r2SCAN run on Sn3FeHf5 (P6_3/mcm, No. 193) finished: bare plasma frequency ωpl = 2.95 eV, rms Fermi velocity ⟨v_F²⟩^(1/2) = 3.54 ×10⁵ m/s, resistivity–mean free path product (ρλ) = 21.6 ×10⁻¹⁶ Ω m², smallest intraband plasma frequency = 1.95 eV, ωp,max = 4.29 eV, ρ0λ along the best axis = 10.8 ×10⁻¹⁶ Ω m²
r2SCAN run on RhCr5V6 (Immm, No. 71) finished: bare plasma frequency ωpl = 4.60 eV, rms Fermi velocity ⟨v_F²⟩^(1/2) = 4.16 ×10⁵ m/s, resistivity–mean free path product (ρλ) = 11.3 ×10⁻¹⁶ Ω m², smallest intraband plasma frequency = 4.17 eV, ωp,max = 5.02 eV, ρ0λ along the best axis = 9.63 ×10⁻¹⁶ Ω m²
r2SCAN run on AuAgZr6 (I4/mmm, No. 139) finished: bare plasma frequency ωpl = 3.14 eV, rms Fermi velocity ⟨v_F²⟩^(1/2) = 3.57 ×10⁵ m/s, resistivity–mean free path product (ρλ) = 19.8 ×10⁻¹⁶ Ω m², smallest intraband plasma frequency = 2.80 eV, ωp,max = 3.30 eV, ρ0λ along the best axis = 17.4 ×10⁻¹⁶ Ω m²
r2SCAN run on Al3GaPd4Ca2 (P-4m2, No. 115) finished: bare plasma frequency ωpl = 5.25 eV, rms Fermi velocity ⟨v_F²⟩^(1/2) = 6.76 ×10⁵ m/s, resistivity–mean free path product (ρλ) = 12.7 ×10⁻¹⁶ Ω m², smallest intraband plasma frequency = 3.99 eV, ωp,max = 5.77 eV, ρ0λ along the best axis = 10.4 ×10⁻¹⁶ Ω m²
r2SCAN run on Ni6Nb2Ta5 (R-3m, No. 166) finished: bare plasma frequency ωpl = 2.64 eV, rms Fermi velocity ⟨v_F²⟩^(1/2) = 1.85 ×10⁵ m/s, resistivity–mean free path product (ρλ) = 14.5 ×10⁻¹⁶ Ω m², smallest intraband plasma frequency = 2.51 eV, ωp,max = 2.87 eV, ρ0λ along the best axis = 12.7 ×10⁻¹⁶ Ω m²
r2SCAN run on SnAg2YS4 (P2/m, No. 10) finished: bare plasma frequency ωpl = 3.24 eV, rms Fermi velocity ⟨v_F²⟩^(1/2) = 7.27 ×10⁵ m/s, resistivity–mean free path product (ρλ) = 34.7 ×10⁻¹⁶ Ω m², smallest intraband plasma frequency = 2.49 eV, ωp,max = 3.85 eV, ρ0λ along the best axis = 25.4 ×10⁻¹⁶ Ω m²
r2SCAN run on NiBiSe (Pmn2_1, No. 31) finished: bare plasma frequency ωpl = 3.52 eV, rms Fermi velocity ⟨v_F²⟩^(1/2) = 4.57 ×10⁵ m/s, resistivity–mean free path product (ρλ) = 19.3 ×10⁻¹⁶ Ω m², smallest intraband plasma frequency = 2.99 eV, ωp,max = 3.78 eV, ρ0λ along the best axis = 17.3 ×10⁻¹⁶ Ω m²
r2SCAN run on Zn3La (Pmmn, No. 59) finished: bare plasma frequency ωpl = 3.77 eV, rms Fermi velocity ⟨v_F²⟩^(1/2) = 4.24 ×10⁵ m/s, resistivity–mean free path product (ρλ) = 16.5 ×10⁻¹⁶ Ω m², smallest intraband plasma frequency = 2.06 eV, ωp,max = 4.48 eV, ρ0λ along the best axis = 11.6 ×10⁻¹⁶ Ω m²
r2SCAN run on Ti5NbFe6 (Immm) finished: bare plasma frequency ωpl = 4.72 eV, rms Fermi velocity ⟨v_F²⟩^(1/2) = 4.54 ×10⁵ m/s, resistivity–mean free path product (ρλ) = 10.5 ×10⁻¹⁶ Ω m², smallest intraband plasma frequency = 4.48 eV, ωp,max = 5.10 eV, ρ0λ along the best axis = 9.26 ×10⁻¹⁶ Ω m²
r2SCAN+rVV10 run on CuSnTe2 (P2/m) finished: bare plasma frequency ωpl = 2.57 eV, rms Fermi velocity ⟨v_F²⟩^(1/2) = 5.28 ×10⁵ m/s, resistivity–mean free path product (ρλ) = 42.8 ×10⁻¹⁶ Ω m², smallest intraband plasma frequency = 2.04 eV, ωp,max = 3.10 eV, ρ0λ along the best axis = 32.4 ×10⁻¹⁶ Ω m²
r2SCAN run on Cu5Al (C2/m) finished: bare plasma frequency ωpl = 8.59 eV, rms Fermi velocity ⟨v_F²⟩^(1/2) = 10.9 ×10⁵ m/s, resistivity–mean free path product (ρλ) = 7.42 ×10⁻¹⁶ Ω m², smallest intraband plasma frequency = 8.30 eV, ωp,max = 8.82 eV, ρ0λ along the best axis = 7.01 ×10⁻¹⁶ Ω m²
r2SCAN run on La3Ru2 (R-3c) finished: bare plasma frequency ωpl = 2.80 eV, rms Fermi velocity ⟨v_F²⟩^(1/2) = 4.55 ×10⁵ m/s, resistivity–mean free path product (ρλ) = 29.8 ×10⁻¹⁶ Ω m², smallest intraband plasma frequency = 2.61 eV, ωp,max = 3.16 eV, ρ0λ along the best axis = 21.8 ×10⁻¹⁶ Ω m²
r2SCAN run on Zn2NiSr2P3 (P6_3/mmc, No. 194) finished: bare plasma frequency ωpl = 2.54 eV, rms Fermi velocity ⟨v_F²⟩^(1/2) = 4.25 ×10⁵ m/s, resistivity–mean free path product (ρλ) = 38.6 ×10⁻¹⁶ Ω m², smallest intraband plasma frequency = 0.11 eV, ωp,max = 3.11 eV, ρ0λ along the best axis = 25.8 ×10⁻¹⁶ Ω m²
r2SCAN run on Al2Os2LaB (P4/mmm, No. 123) finished: bare plasma frequency ωpl = 2.81 eV, rms Fermi velocity ⟨v_F²⟩^(1/2) = 4.11 ×10⁵ m/s, resistivity–mean free path product (ρλ) = 26.9 ×10⁻¹⁶ Ω m², smallest intraband plasma frequency = 2.59 eV, ωp,max = 3.21 eV, ρ0λ along the best axis = 26.4 ×10⁻¹⁶ Ω m²
r2SCAN+rVV10 run on BiAuSb (P2_13, No. 198) finished: bare plasma frequency ωpl = 4.80 eV, rms Fermi velocity ⟨v_F²⟩^(1/2) = 7.56 ×10⁵ m/s, resistivity–mean free path product (ρλ) = 16.9 ×10⁻¹⁶ Ω m²
r2SCAN run on Cu6Pt2Pd3 (R-3m, No. 166) finished: bare plasma frequency ωpl = 6.36 eV, rms Fermi velocity ⟨v_F²⟩^(1/2) = 6.98 ×10⁵ m/s, resistivity–mean free path product (ρλ) = 9.02 ×10⁻¹⁶ Ω m², smallest intraband plasma frequency = 4.55 eV, ωp,max = 7.09 eV, ρ0λ along the best axis = 7.05 ×10⁻¹⁶ Ω m²
r2SCAN run on Au6Pd12Ni (R-3, No. 148) finished: bare plasma frequency ωpl = 3.90 eV, rms Fermi velocity ⟨v_F²⟩^(1/2) = 3.59 ×10⁵ m/s, resistivity–mean free path product (ρλ) = 16.7 ×10⁻¹⁶ Ω m², smallest intraband plasma frequency = 3.39 eV, ωp,max = 4.75 eV, ρ0λ along the best axis = 11.9 ×10⁻¹⁶ Ω m²
r2SCAN run on Ir3RhY4 (P4/mmm, No. 123) finished: bare plasma frequency ωpl = 3.81 eV, rms Fermi velocity ⟨v_F²⟩^(1/2) = 6.10 ×10⁵ m/s, resistivity–mean free path product (ρλ) = 23.4 ×10⁻¹⁶ Ω m², smallest intraband plasma frequency = 3.62 eV, ωp,max = 4.17 eV, ρ0λ along the best axis = 20.4 ×10⁻¹⁶ Ω m²
r2SCAN run on Pd12Sr (I4/mmm, No. 139) finished: bare plasma frequency ωpl = 3.22 eV, rms Fermi velocity ⟨v_F²⟩^(1/2) = 2.06 ×10⁵ m/s, resistivity–mean free path product (ρλ) = 11.8 ×10⁻¹⁶ Ω m², smallest intraband plasma frequency = 2.96 eV, ωp,max = 3.68 eV, ρ0λ along the best axis = 9.43 ×10⁻¹⁶ Ω m²
r2SCAN run on Zn2Ta (P6_3/mmc, No. 194) finished: bare plasma frequency ωpl = 2.70 eV, rms Fermi velocity ⟨v_F²⟩^(1/2) = 3.55 ×10⁵ m/s, resistivity–mean free path product (ρλ) = 27.2 ×10⁻¹⁶ Ω m², smallest intraband plasma frequency = 2.51 eV, ωp,max = 3.06 eV, ρ0λ along the best axis = 21.4 ×10⁻¹⁶ Ω m²
r2SCAN run on La2Mg4NiRh (Amm2) finished: bare plasma frequency ωpl = 3.29 eV, rms Fermi velocity ⟨v_F²⟩^(1/2) = 3.88 ×10⁵ m/s, resistivity–mean free path product (ρλ) = 18.6 ×10⁻¹⁶ Ω m², smallest intraband plasma frequency = 2.50 eV, ωp,max = 3.95 eV, ρ0λ along the best axis = 13.0 ×10⁻¹⁶ Ω m²
r2SCAN run on Ni2Fe (Cm, No. 8) finished: bare plasma frequency ωpl = 6.13 eV, rms Fermi velocity ⟨v_F²⟩^(1/2) = 4.51 ×10⁵ m/s, resistivity–mean free path product (ρλ) = 8.47 ×10⁻¹⁶ Ω m², smallest intraband plasma frequency = 5.47 eV, ωp,max = 6.92 eV, ρ0λ along the best axis = 5.74 ×10⁻¹⁶ Ω m²
r2SCAN run on Co2SrP4 (I4/mmm, No. 139) finished: bare plasma frequency ωpl = 4.02 eV, rms Fermi velocity ⟨v_F²⟩^(1/2) = 4.77 ×10⁵ m/s, resistivity–mean free path product (ρλ) = 15.3 ×10⁻¹⁶ Ω m², smallest intraband plasma frequency = 3.79 eV, ωp,max = 4.13 eV, ρ0λ along the best axis = 14.7 ×10⁻¹⁶ Ω m²
r2SCAN run on La2RhGa5 (Cmcm) finished: bare plasma frequency ωpl = 2.76 eV, rms Fermi velocity ⟨v_F²⟩^(1/2) = 4.37 ×10⁵ m/s, resistivity–mean free path product (ρλ) = 30.1 ×10⁻¹⁶ Ω m², smallest intraband plasma frequency = 2.11 eV, ωp,max = 3.46 eV, ρ0λ along the best axis = 19.5 ×10⁻¹⁶ Ω m²